| crystal | symmetry | case | functional | remark | result |
|---|---|---|---|---|---|
| MnSb2S4 | C2/m | - | r²SCAN+rVV10 | without LO-TO splitting | highest Γ-point phonon frequency 322 1/cm |
| delta′-Ti2N | - | - | r²SCAN | - | percent a-axis strain at 1% volumetric strain 0.29; percentage lattice strain Δc/c at 1% volume dilatation 0.43 |
| Y3GaS6 | Cmc2_1 | - | r²SCAN | signs depend on the cell's orientation | purely electronic Pockels coefficient r33 1.07 pm/V; purely electronic Pockels coefficient r23 -0.87 pm/V; purely electronic Pockels coefficient r42 -0.83 pm/V; purely electronic Pockels coefficient r13 -0.69 pm/V; purely electronic Pockels coefficient r51 -0.68 pm/V |
| rutile IrO2 | - | at 300 K | r²SCAN | - | median speed of heat-carrying phonons along the highest-κ direction 3.0 km/s; median lifetime of heat-carrying phonons along the direction of highest thermal conductivity 48 ps |